Crystal  System  Method  Remark  Result
otherwise hydrogen-terminated Si(111) surface  band of the Si-Si stretch of SiH3 bonded to Si (mixed with the Si-Si stretch of SiH2 bonded to two Si; motion of the slab's own bonds; one mode per cell) at the reacting site after the step Si2H6(g) → Si2H5* + H* (at two neighbouring top atoms (bare Si and bare Si)), 1.2 nm² supercell  DFT-PBEsol  not checked against measurements; the product may have lower forms; less sure, as it couples to atoms that were held  out-of-plane IR intensity per cell 0.6 km/mol
pristine (110) surface of rutile SnO2  ordered monolayer of the phosphonic acid C6H6F9O3P (R-PO(OH)2 → RPO3H* + H*, R = 1H,1H,2H,2H-perfluorohexyl, H* on a surface anion), Γ = 3.11 molecules nm⁻², 2/cell  optB88-vdW on rev-vdW-DF2 geometries  this kind of calculation missed its lab check; sensitive to the slab's thickness; such changes were mostly too negative; a proton has passed between the heads, so the equation gives their average form  coating-induced work function change Δφ from the vacuum level shift under flat-band conditions 0.13 eV